First-principles data

HSE gives a substitutional Tc impurity at the Hf site in monoclinic hafnium oxide (N↑ − N↓ equivalent to 1 μB at q = -4 and 0 μB at q = -5) (remark: one charge is never the lowest (negative U); such barriers missed their lab check, and real ones can be far lower) a classical activation energy for electron capture at charge -4, from the CC diagram of 0.01 eV and a Marcus-theory energy barrier to electron capture, initial charge -4 of 0.01 eV. HSE predicts that an As(O) center in quartz (silica) (No. 154) (total magnetic moment 1 μB for q = 0 and 0 μB for q = -1) (remark: a lower state was found; such barriers missed their lab check, and real ones can be far lower) has a classical activation energy for electron capture at charge 0, from the CC diagram of 0.81 eV and a Marcus-theory energy barrier to electron capture, initial charge 0 of 0.74 eV.